First-principles data

InAlGaBP4 [Pm] / HSE06 hybrid DFT / transverse speed of sound in a polycrystal: 3.842 km/s / elastic Debye temperature: 472.5 K
Nb2Pt2Ag3Pd5 [Cm] / PET-MAD-S 1.6 (machine-learned potential) / transverse speed of sound in a polycrystal: 2.135 km/s / elastic Debye temperature: 283.9 K
Zr6C2N3O [C2/m] / MACE-MPA-0 (machine-learned potential) / transverse speed of sound in a polycrystal: 4.522 km/s / elastic Debye temperature: 645.1 K
Ba4In4As3P [Pm] / SevenNet-0 (machine-learned potential) / transverse speed of sound in a polycrystal: 1.478 km/s / elastic Debye temperature: 153.9 K
MgZnFe2Pd12 [I4/mmm] / SevenNet-l3i5 (machine-learned potential) / transverse speed of sound in a polycrystal: 2.469 km/s / elastic Debye temperature: 334.5 K
Sr2Ca2MgIn3 [R3m] / r2SCAN meta-GGA / transverse speed of sound in a polycrystal: 2.198 km/s / elastic Debye temperature: 230.2 K
RuAlGa [Fdd2] / PET-OMat-S+D3(BJ) (machine-learned potential) / transverse speed of sound in a polycrystal: 3.391 km/s / elastic Debye temperature: 469.4 K
ordered VSe0.5S0.5 [Pmc2_1] / PET-OMat-S (machine-learned potential) / transverse speed of sound in a polycrystal: 3.056 km/s / elastic Debye temperature: 411.4 K
Ag4Hg2Sn2Se3S5 [P1] / SevenNet-0 (machine-learned potential) / transverse speed of sound in a polycrystal: 1.257 km/s / elastic Debye temperature: 141.4 K
Fe2Co2Ni5Au3 [Cm] / EAM (force field) / transverse speed of sound in a polycrystal: 1.846 km/s / elastic Debye temperature: 266.4 K
ZrNbFe2P2 [Pmn2_1] / MACE-MPA-0 (machine-learned potential) / transverse speed of sound in a polycrystal: 3.924 km/s / elastic Debye temperature: 549.5 K
Ti3VPd8 [C2/m] / SevenNet-0 (machine-learned potential) / transverse speed of sound in a polycrystal: 1.915 km/s / elastic Debye temperature: 260.1 K
CdZnHg2Se3Te [Cm] / DFT (PBEsol) / transverse speed of sound in a polycrystal: 1.533 km/s / elastic Debye temperature: 168.3 K
La2Pt8Cu2Al3Ga [Pm] / PET-OMat-S (machine-learned potential) / transverse speed of sound in a polycrystal: 1.768 km/s / elastic Debye temperature: 227.6 K
InGaAl4N2P4 [Cm] / HSE06 hybrid DFT / transverse speed of sound in a polycrystal: 4.095 km/s / elastic Debye temperature: 522.9 K
ordered SrTe0.75Se1.25 [P1] / DFT (PBEsol) / transverse speed of sound in a polycrystal: 1.671 km/s / elastic Debye temperature: 178.2 K
Ce2CuPtIn [Pmc2_1] / PET-OMat-S (machine-learned potential) / transverse speed of sound in a polycrystal: 1.814 km/s / elastic Debye temperature: 212.6 K
FePdNi2Pt [P1] / PET-OMat-S (machine-learned potential) / transverse speed of sound in a polycrystal: 2.437 km/s / elastic Debye temperature: 344.5 K
CoPd3Ni4 [I4/mmm] / DFT (PBEsol) / transverse speed of sound in a polycrystal: 2.945 km/s / elastic Debye temperature: 427.3 K
InGa2Al3SbP5 [R3] / PET-OMAD-S+D3(BJ) (machine-learned potential) / transverse speed of sound in a polycrystal: 3.065 km/s / elastic Debye temperature: 365.0 K
FrAgSnCl5F [P1] / PET-MAD-S 1.6+D3(BJ) (machine-learned potential) (remark: doubtful: it relaxed to a cell whose proportions differ from the given one's by over 8%) / transverse speed of sound in a polycrystal: 1.253 km/s / elastic Debye temperature: 136.6 K
Rb2TeSeS4 [P1] / DFT (PBEsol) / transverse speed of sound in a polycrystal: 1.416 km/s / elastic Debye temperature: 151.2 K
Pd3Au2SnAs2 [Cm] / PET-MAD-S 1.6 (machine-learned potential) (remark: doubtful: it relaxed to a cell whose proportions differ from the given one's by over 8%) / transverse speed of sound in a polycrystal: 1.268 km/s / elastic Debye temperature: 162.8 K
LaY5AsP5 [P1] / PET-MAD-S 1.6 (machine-learned potential) / transverse speed of sound in a polycrystal: 3.467 km/s / elastic Debye temperature: 395.4 K